reaction Al(CH3CH(CH2)CH3)3* → Al(CH3CH(CH2)CH3)2* + CH3CH(CH2)CH3* on Al/Sc-terminated Al3Sc(111) precovered with 10.3 Sc per nm², supercell area of 2.03 nm² by optB88-vdW//rev-vdW-DF2 (remark: the same calculation in rev-vdW-DF2 missed its lab check on clean surfaces' barriers; the surface itself rearranges; no saddle was found on the path) -> energy barrier of the proposed pathway from the adsorbed reactant 0.31 eV, apparent activation energy along the proposed path, relative to the reactant in the gas phase -2.97 eV, ΔE_max of the proposed path (covered − clean surface, gas-phase reference) -1.58 eV
elementary step Al(C2H5)3* → Al(C2H5)2* + C2H5* on the Al/Co termination of CoAl(110) in the presence of 17.6 preadsorbed Co atoms/nm², supercell area of 0.91 nm² by rev-vdW-DF2 (remark: this method missed its lab check on clean surfaces' barriers; an adsorbed state may be short-lived; it may split as it lands; the barrier may be far too high, as the path may not begin at the reactant's lowest pose; the barrier may be far too high, as the top wasn't joined to the reactant; the barrier may be too low, as DFT didn't follow the whole path; no saddle, as the path falls straight to the products) -> energy barrier of the proposed pathway from the adsorbed reactant 0.75 eV